DFT results

Formula  Functional  Remark  Result
Co(PF3)4 + HCl abstraction channel of the gas-phase Cl + CoH(PF3)4 reaction  ωB97M-V//ωB97X-D3(BJ) (ωB97X-V for some structures)  -  κ_Eck at 100 °C for the highest-lying TS 1; κ_Eck at 200 °C for the highest-lying TS 1; κ_Eck at 300 °C for the highest-lying TS 1; κ_Eck at 400 °C for the highest-lying TS 1
loss of one H atom from adsorbed SiH4 to the Si/Ti-terminated Ti5Si3(0001) surface, leaving SiH3* and H*  harmonic transition-state theory on rev-vdW-DF2  this method missed its lab check on barriers; the program warned about an electronic state; it probably has a faster way to split  log10 of the forward rate constant in s⁻¹ at 200 °C 9.0; log10 of the forward rate constant in s⁻¹ at 300 °C 9.7; log10 of the forward rate constant in s⁻¹ at 400 °C 10.3; log10 of the site-normalized backward rate constant in s⁻¹ at unit coverages, 300 °C 0.6; log10 of the reactive sticking probability at 300 °C 0.0